DFT results

Mo2SSe2Te (space group P3m1), -1.5% equibiaxial strain in (0001) by rSCAN → harmonic mean of the directional hole effective masses 1.163 m₀
NaCa4AsO3 (space group P-6m2) by GGA-PBE → harmonic mean of the directional hole effective masses 2.411 m₀
Ge4S2SeTe (space group Pm), -1% equibiaxial strain in (001) by rSCAN → harmonic mean of the directional hole effective masses 0.428 m₀
SnO2 (space group P3121) by GGA-PBE (remark: doubtful) → harmonic mean of the directional hole effective masses 7.491 m₀
Mg2SnSiN4 (space group I-4), +1.5% biaxial strain in the (100) plane by DFT-LDA (remark: doubtful) → harmonic mean of the directional hole effective masses 1.065 m₀
GeTe, sheet by revPBE → harmonic mean of the directional hole effective masses 0.141 m₀
Sr2ZrHfO6 (space group I4/m) by PW91 → harmonic mean of the directional hole effective masses 2.333 m₀
LiBiHf2O6 (space group C2/m) by GGA-PBE → harmonic mean of the directional hole effective masses 2.132 m₀
monoclinic ZrO2 by DFT-LDA (remark: doubtful) → harmonic mean of the directional hole effective masses 2.916 m₀
PbZrO3 (space group Amm2), biaxially strained by +1.6% in the (001) plane, cell otherwise fixed by GGA-PBEsol → harmonic mean of the directional hole effective masses 0.614 m₀, energy relative to the unstrained structure 7.120 meV/atom, mean in-plane stress σ∥ (positive = tensile) 5.160 GPa
SiGeO4 (space group P21), +3% equibiaxial strain in (001) by PW91 (remark: doubtful) → harmonic mean of the directional hole effective masses 2.774 m₀
Sc3Y2N5 (space group I4/mmm) by LAK → harmonic mean of the directional hole effective masses 0.383 m₀
HfMoO5 (space group C2) by r²SCAN (remark: doubtful) → harmonic mean of the directional hole effective masses 2.785 m₀
SrPbHf2O6 (space group P4/mmm) by TPSS (remark: doubtful) → harmonic mean of the directional hole effective masses 1.473 m₀
LiAlSe2 (space group Pna21) by WC → harmonic mean of the directional hole effective masses 0.693 m₀
AsI3 (space group R-3), +1.6% strain along [1-100], no Poisson relaxation by PBEsol+D3(BJ) (remark: doubtful) → harmonic mean of the directional hole effective masses 1.307 m₀